Formula & Space group & Method & Result \\
\hline
rhombohedral KNdS$_2$ (potassium neodymium sulfide) & R$\bar{3}$m & r2SCAN+rVV10 & elastic constant (C11) 95.3 GPa; elastic constant (C12) 26.0 GPa; elastic constant (C13) 25.8 GPa; elastic constant (C33) 67.5 GPa; elastic constant (C44) 28.7 GPa; elastic constant (C14) 9.8 GPa \\
orthorhombic TaV$_3$C$_2$ (tantalum vanadium carbide) & Imma & r2SCAN & absorption of a small sphere in water (400 to 700 nm) 13 μm²/μm³; absorption of a small sphere in water (700 to 1350 nm) 5.2 μm²/μm³ \\
hexagonal intermetallic Hf$_3$Zr$_3$ZnBi$_2$ & P$\bar{6}$2m & r2SCAN & calculated band gap with spin-orbit coupling 0.00 eV \\
triclinic NH$_4$NiMoSe$_4$ & P1 & r2SCAN+rVV10 & hole mass (at 19° from c) 1.2 m_e; hole mass (at 25° from [11−1]) 1.7 m_e; hole mass (at 23° from [1−1−1]) 6.4 m_e \\